First-principles data

At the r²SCAN level, a Ga atom (bonded to 4 O; 3.61 Å from the defect) at an O vacancy (charge 0; the missing O was bonded to 3 In; nearest metals In at 1.9 Å, In at 2.0 Å, In at 2.1 Å, Zn at 2.9 Å and Ga at 3.4 Å) in a-InGaZnO4 (cooling rate 3 K/ps) (remark: such values missed their lab check; a learned potential made the glass) shows a C_Q(⁷¹Ga) of 12.2 MHz and a ηQ of 0.46.
According to ωB97M-V/SMD//B3LYP-D4, HF-induced splitting of Y(OH)F(H2O)-OY(OH)2(H2O) (Y2O3 model cluster) at its Y–O bond under aqueous conditions (3 additional explicit waters, etchant concentration 1 mol/L, via initial coordination of the entering group to the metal) (remark: this method missed its lab check; includes the metal's uptake of water; the metal may hold too few waters; forms with a further bridge, which can be much lower, were left out) has a ΔG of the reactant complex vs. separated reactants (25 °C) of -106.6 kJ/mol, an activation free energy from the separated reactants to the first transition state (Y–F bond formation) at 25 °C of -67.0 kJ/mol, a Gibbs free energy of the first intermediate (bond intact, new non-water ligand on the metal) relative to the separated reactants at 25 °C of -128.4 kJ/mol, a Gibbs free energy change at 25 °C from the separated reactants to the second intermediate, with the bond intact and a new non-water ligand on the metal center of -84.8 kJ/mol, a Gibbs energy ΔG of the Y–O bond-breaking transition state TS3 at 25 °C referenced to infinitely separated reactants of -83.6 kJ/mol and a product-complex free energy at 25 °C, referenced to the free reactants of -90.4 kJ/mol.
At the HSE06 + a hydrogenic model with r2SCAN's band mass level, P on Sn's site in α-SnO (space group P4/nmm) (remark: an unsure finite-size correction; this method missed its lab check) shows a (+1/0) thermodynamic transition level above the valence band edge of 0.33 eV and a donor ionization energy (+1/0) of 0.01 eV.
At the rev-vdW-DF2 level, CH3C(CH3)C(CH3)CH3 adsorbed on Ru/Si-terminated CsCl-type RuSi(110) shows a zero-point energy change on adsorption (ΔZPE) of 0.04 eV, a net Bader charge of the adsorbate of -0.07 e, a work-function difference between the surface with and without the adsorbate, one adsorbate per 0.97 nm² of -0.98 eV and a wavenumber of the stiffest harmonic adsorbate mode of 3029 cm⁻¹.